First-principles data

HISS predicts that interstitial H near the interface of SiO2 on GaN(1-100) (3.3 Å into the amorphous SiO2 from interface 1, bonded to 1 O at charge +1, bonded to 1 Si at charge -1) (remark: one site in one model; its depth differs with its charge; the same calculation in HSE06 missed its lab check) has an effective U for charge state 0 of -3.21 eV.
PBEsol on r2SCAN geometries predicts that an extra Au atom in amorphous SiO2 (charge +2, Fermi level at mid-gap, mean over cells' lowest sites) (remark: not checked against measurements; a learned potential made the glass) has an incorporation energy with respect to bulk Au of 6.79 eV and a solution energy referenced to the isolated Au atom of 3.06 eV.
DFT-r2SCAN predicts that a Zn atom (bonded to 3 O; to 4 O without the defect; 1.68 Å from the defect) at an O vacancy with one H 2.1 Å away (charge -1; as H on metal; the missing O was bonded to 2 In and 2 Zn; the metals nearest to the vacant site are Zn at 1.7 Å, In at 2.0 Å, Zn at 2.3 Å, In at 2.6 Å and Zn at 2.6 Å) in amorphous In-Zn-O with In:Zn = 1:3 (remark: such values missed their lab check; a learned potential made the glass; it may ionize in a larger cell; metals trap two of the electrons, and in HSE06 such forms are almost never as stable as charge +1) has a ⁶⁷Zn quadrupolar coupling constant C_Q of 15.0 MHz and a quadrupolar asymmetry parameter η_Q of 0.59.
HSE06-D3(BJ) on r2SCAN+rVV10 geometries predicts that a two-layer stack of CdI2-type ZnBr2 atop ZrS2 in antiparallel AbC BaC order (sites lettered from the bottom, anions in capitals, strained to a common lattice) (remark: not checked against measurements; sensitive to the layer spacing, which this method didn't relax) has an E_tot − E_tot(AbC AcB stacking) of 11.91 meV per unit cell.
DFT-r2SCAN predicts that an In atom (neighbours O at 2.10, 2.15, 2.27, 2.29 and 2.38 Å; H at 2.02 Å; nearest metal In at 3.31 Å; 2.02 Å from the defect) at an O vacancy holding one H (charge 0; as H on metal; the missing O was bonded to 2 In and 2 Zn; nearest metals In at 1.6 Å, In at 2.1 Å, Zn at 2.3 Å, Zn at 3.1 Å and Zn at 3.5 Å) in amorphous In-Ga-Zn-O (In:Ga:Zn = 5:1:6) (remark: a learned potential made the glass; it may ionize in a larger cell; this form is never the stable one in HSE06) has a l = 0 component of the spin population in the atom's PAW augmentation sphere of 0.001 electrons, a p component of the local spin magnetization in the PAW sphere of 0.003 electrons and a n_d↑ − n_d↓ in the atom's PAW sphere of 0.002 electrons.
r2SCAN+rVV10//rev-vdW-DF2 gives Al(CH3CH(CH2)CH3)3Cl adsorbed on Al/Cu-terminated η2-CuAl(001) (axes b < c < a) (remark: the same calculation in rev-vdW-DF2 missed its lab check) an energy of formation from Al(s), CH4(g), HCl(g) and H2(g) of 5.31 eV.
rev-vdW-DF2 predicts that C2H5SH adsorbed on bare Au(111) (coverage 0.86 per nm², intact) (remark: the same calculation in r2SCAN+rVV10 missed its lab check; the real surface's reconstruction is left out) has a binding energy to the surface (negative if bound) of -0.78 eV.
DD-r2SCAN gives Ca_Ga-Zr_Ga in beta-Ga2O3 [C2/m, no. 12] (in its lowest form at each charge) (remark: not checked against measurements) a ΔV_rel (q = +1, E_F = E_V) of 22.0 Å^3 and a ΔV_rel (q = +1, E_F = E_C) of 29.2 Å^3.
RPBE//rev-vdW-DF2 gives AlH2(CH3O) adsorbed on Al-terminated D023-ZrAl3(110) (remark: the same calculation in rev-vdW-DF2 missed its lab check) a ΔE_ads (negative for stable adsorption) of -1.87 eV and an energy of formation from Al(s), CH4(g), H2O(g) and H2(g) of -0.43 eV.
PBEsol ΔSCF on r2SCAN+rVV10 geometries gives a Ni atom (in a molecule with no bond to the surface; bonded to 4 O) of intact adsorbed Ni(acac)2 on silanol-terminated SiO2 (α-cristobalite, (101) face) with 4.9 single ≡Si–OH sites per nm² (coverage 0.61 per nm²) (remark: not checked against measurements; less sure for a transition metal in a compound) a core-level Ni 2p3/2 binding-energy shift (relative to Ni bonded to 4 O in gaseous Ni(acac)2) of 0.73 eV.
r2SCAN+rVV10 predicts that the band of the rock of CH3 bonded to Si (mixed with the wag of SiH2 bonded to C and Si; the higher in wavenumber of 2 such; 2 modes per cell) at the reacting site before the step SiH2CH3* → SiH* + CH4(g) (at two bonded surface atoms (Si-SiH2CH3 and Si-H)) on Si(110) covered with hydrogen except at the reacting site (1.3 nm² cell) (remark: not checked against measurements) has an IR intensity per cell from the dynamic dipole normal to the surface of 110 km/mol.
rev-vdW-DF2 gives atomic Cl on Si-terminated tetragonal WSi2(112) with 9.6 CO per nm² preadsorbed (1.24 nm² cell) (remark: the surface itself rearranges; the layer rearranges into a lower form than its reference; the layer has a lower arrangement that the search missed; the search may have missed a lower arrangement of the layer; may include a further rebuilding of the surface; the layer is metastable) a minimum bond length from adsorbed-species chlorine to surface silicon of 2.10 Å.
PBEsol ΔSCF on HSE06 geometries predicts that an O atom (bonded to 3 Hf at 1.99 to 2.27 Å; 3.3 Å from the defect's centre; 4.3 Å into the amorphous Hf0.5Zr0.5O2 from the interface) at interstitial H (charge -2; spin moment 1 μB; 4.5 Å into the amorphous Hf0.5Zr0.5O2 from the interface) in a stack of bilayer of a-Hf0.5Zr0.5O2 on top of a-SiO2 (remark: atoms' shifts narrowly missed their lab check; one small model of the interface; the mean of any spin-split line; includes a wider rearrangement of the stack) has an O 1s binding energy shift relative to the average inside the defect-free amorphous Hf0.5Zr0.5O2 of -0.63 eV.
DFT-r2SCAN predicts that the 17 O atoms (those within 4 Å of the defect) at an O vacancy holding two H (charge 0; as two H on metals; the missing O was bonded to 2 In and 2 Zn; nearest metals Zn at 2.1 Å, Zn at 2.1 Å, In at 2.2 Å, In at 2.8 Å and Zn at 3.2 Å) in amorphous In-Zn oxide (In:Zn = 1:5) (remark: not checked against measurements; a learned potential made the glass) has a mean O 1s ΔBE (initial state, same atoms, defective minus defect-free) of -0.05 eV.
LAK on r2SCAN+rVV10 geometries predicts that 2H-MoTe2 (P63/mmc) with S on 6.25% of the Te sites (1.6×10²¹ cm⁻³) (bulk layered crystal, periodic array of neutral dopants, at the undoped r2SCAN+rVV10 lattice, no spin-orbit coupling) (remark: not checked against measurements; the conduction band edge is ill-defined) has a change in energy on doping of the lowest level arising from the conduction band edge splitting of -0.041 eV, a CB-edge spectral weight in the lowest split level of 44 %, a doping-induced shift of the second-lowest level of the split conduction band edge of 0.099 eV and a fraction of conduction-band-edge spectral weight in the second lowest of the split levels of 51 %.
rev-vdW-DF2 gives SiH2I adsorbed on (111)-oriented, Ni/Si-terminated NiSi after predeposition of 7.8 Ni atoms per nm² (1.16 nm² cell) (remark: a bond is so stretched that an adsorbate may be little more than its pieces) a minimum bond length from adsorbed-species silicon to surface nickel of 2.20 Å, a minimum bond length from adsorbed-species iodine to surface nickel of 2.51 Å and a d(Si–H) in the adsorbate of 1.50 Å.
DFT-HSE06 predicts that W_Hf-Y_Zr in hafnium zirconium oxide (HfZrO4) [Pc, no. 7] (polar orthorhombic phase, Hf and Zr in alternate (001) planes, charge -1, spin 1, about C1 symmetry, nucleus: Zr with 7 O at 2.04 to 2.25 Å, 3.44 Å from the atom with the most spin) (remark: hardly checked against measurements for such a metal; the isotropic part is numerically unsure by about 3 MHz; the isotropic part lacks core polarization) has a ⁹¹Zr Fermi contact term A_iso of -6.43 MHz.
HSE06 ΔSCF on r2SCAN+rVV10 geometries predicts that an F atom (bonded to 2 Al of the surface) of reacted F2 (split into 2 × F (on Al)) on bare AlN(10-10) (coverage 1.08 per nm²) (remark: its lab check passed, but had no case like this; other products may be lower) has a F 1s binding energy (referenced to the vacuum level of the adsorbate-free surface, calibrated to one measured line) of 691.53 eV.
LAK on r2SCAN geometries gives 3C-SiC:Se (F-43m, 1.56% of C sites, [Se] = 7.6×10²⁰ cm⁻³) (periodic array of neutral dopants, at the undoped r2SCAN lattice, no spin-orbit coupling) (remark: the same calculation in HSE06 missed its lab check) a theoretical doping-induced change in the separation of the host-like conduction and valence band edges of -0.129 eV.
r2SCAN+rVV10 predicts that the reaction O-TiCl3* + H2O → O-TiCl2(OH)* + HCl (co-reactant's ligand exchange; following O-H* + TiCl4 → O-TiCl3* + HCl; the grafted Ti is bonded to two O of the surface) on hydroxylated m-HfO2(-111) slab carrying 2.3 terminal OH and 2.3 bridging OH groups per square nanometre (1.31 nm² cell) has a newly formed Ti–O bond distance in the final state of 1.80 Å.
ωB97X-D3(BJ) predicts that gaseous Co(acac)(C4H6)⁺ (quartet, cation of: (acetylacetonato)(butadiene)cobalt) (remark: a ground state's spin is unsure) has a net Hirshfeld charge on the Co atom of 0.46 e, a Hirshfeld charge on the acac ligand of 0.03 e, a Hirshfeld charge on the butadiene ligand of 0.51 e, a Co Hirshfeld spin population of 2.61, a Hirshfeld spin population on the acetylacetonato ligand of 0.27 and a Hirshfeld spin population on the butadiene ligand of 0.13.
harmonic transition-state theory on rev-vdW-DF2 gives the reaction Hf(NH)F3* → HfNF3* + H* on Hf/N-terminated HfN(100) (remark: this method missed its lab check on barriers; the barrier may be too low, as DFT didn't follow the whole path) a log10 of the forward rate constant in s⁻¹ at 200 °C of -1.5, a log10 of the forward rate constant in s⁻¹ at 300 °C of 1.1, a log10 of the forward rate constant in s⁻¹ at 400 °C of 3.0 and a 300 °C reverse rate constant per site at unit coverages, log10(k/s⁻¹) of 2.5.
harmonic transition-state theory on r2SCAN+rVV10//rev-vdW-DF2 gives the dissociation of adsorbed CH3C(O)2CHC(CH2)O into adsorbed CH3C(O)2CHC(CH)O and H on Ir(100) (remark: the same calculation in rev-vdW-DF2 missed its lab check on barriers) a log10 of the forward rate constant in s⁻¹ at 200 °C of 7.3, a log10 of the forward rate constant in s⁻¹ at 300 °C of 8.3, a log10 of the forward rate constant in s⁻¹ at 400 °C of 9.1 and a 300 °C reverse rate constant per site at unit coverages, log10(k/s⁻¹) of 6.6.
DFT-r2SCAN gives MgZnO2 (Pmc21) with Si on 6.25% of the Mg sites (1.3×10²¹ cm⁻³) (ordered alloy, periodic array of neutral dopants, at the undoped r2SCAN lattice, site symmetry m) (remark: not checked against measurements) a mean bond distance between the silicon atom and its first neighbours of 1.665 Å, a shortest Si nearest-neighbor distance of 1.665 Å, a longest Si nearest-neighbor bond length of 1.666 Å, a distance of Si from the ideal lattice position of 0.05 Å and an average nearest-neighbor distance of the replaced atom in the undoped crystal of 1.964 Å.
optB88-vdW//rev-vdW-DF2 gives the reaction SiH2I2* → SiHI2* + H* on Ru/Si-terminated CsCl-type RuSi(110) precovered with 12.3 O per nm² (0.97 nm² cell) (remark: the same calculation in rev-vdW-DF2 missed its lab check on clean surfaces' barriers; the layer has a lower arrangement that the search missed; the surface itself rearranges; counts from the reactant's rearranged layer; the search may have missed a lower arrangement of the layer; may include a further rebuilding of the surface) a transition-state energy referenced to the vapor-phase reactant of 0.19 eV.
DFT-r2SCAN predicts that a Ga atom (with a share of the trapped electrons; neighbours O at 1.90, 1.93 and 1.94 Å; nearest metal Ga at 2.63 Å; 1.68 Å from the defect) at an O vacancy (charge 0; the missing O was bonded to 3 Ga; nearest metals Ga at 1.6 Å, Ga at 1.7 Å, Ga at 2.3 Å, Ga at 3.2 Å and Ga at 3.3 Å) in amorphous Ga-Zn oxide (Ga:Zn = 5:1) (remark: a learned potential made the glass; includes a lasting rearrangement of the glass) has a s-electron gain inside the atomic sphere vs. the same atom with no defect of 0.09.
PBEsol on r2SCAN geometries predicts that Ge interstitial in a-W2C (relaxed from the largest voids, mean over sites) (remark: not checked against measurements; a learned potential made the glass; an estimate, as the glass settled further at some sites) has an incorporation energy with respect to bulk Ge of 0.79 eV.
LAK on r2SCAN geometries predicts that an O atom (neighbours Ga at 1.92 Å (which has 4 O), Zn at 1.98 Å (4 O), In at 2.13 Å (5 O), Ga at 2.17 Å (5 O); 2.05 Å from the defect) at an O vacancy with one H 3.4 Å away (charge 0; as H on metal; the missing O was bonded to 2 In and 2 Ga; the metals nearest to the vacant site are In at 2.2 Å, In at 2.3 Å, Zn at 2.4 Å, In at 2.7 Å and Ga at 3.2 Å) in amorphous In-Ga-Zn oxide (In:Ga:Zn = 2:3:1) (remark: a learned potential made the glass; this form is never the stable one in HSE06) has a l = 0 component of the spin population in the atom's PAW augmentation sphere of 0.006 electrons and a p component of the local spin magnetization in the PAW sphere of 0.036 electrons.
r2SCAN+rVV10 on rescaled PBEsol geometries predicts that the open step along [11-2] on the (111) surface of Co [Fm-3m] (unreconstructed, one layer high, from the vicinal (354) surface with terraces 9.8 Å wide) (remark: this method missed its lab check) has an energy to form one repeat length of step edge of 804 meV and a step line energy of 187.4 meV/Å.
PBEsol + Landauer transport predicts that W on the Sc site at the Σ3 (112)[1-10] symmetric tilt GB in L1_2 Al3Sc (0.61 solute atoms per nm²) (remark: the same calculation in r2SCAN missed its lab check on pure metals' clean boundaries; may not be converged) has a solute-induced increase in specific grain boundary resistance of 0.12 fΩ m², a specific resistance of 1.85 fΩ m², a mean reflection coefficient for electrons of 51.1 % and a conductance per area from the Landauer formula of 0.2758 ×10¹⁵ S/m².
r2SCAN+rVV10 gives the reaction Fe* + 3 F* + SiBr4(g) → Fe vacancy + FeF2Br(g) + SiFBr3(g) at a top Fe atom (originally bonded to 5 F) on fivefold site of FeF3(01-12) (1.33 nm² cell) (remark: this method missed its lab check on which materials etch) an overall reaction energy per removed atom of 3.92 eV.
r2SCAN+rVV10 predicts that a Br atom (bonded to 4 Ta of the surface) of reacted HBr (split into Br (on Ta) and H (on Ta)) on clean Ta(110) (coverage 0.81 per nm²) (remark: other products may be lower) has a smallest r(Br–Ta) to a substrate atom of 2.65 Å, a maximum Br–Ta bond distance to the substrate of 3.21 Å and a vertical distance above the highest heavy atom of the adsorbate-free surface of 2.0 Å.